DFT results

Within GGA-PBE, Hg2Mg (space group I4/mmm, No. 139) is found to have a heat of formation of -0.14 eV per atom. In experiments on Hg2Mg (I4/mmm), the formation enthalpy is -60.5 kJ/mol, or -0.209 eV/atom (298 K, Knudsen effusion mass spectrometry).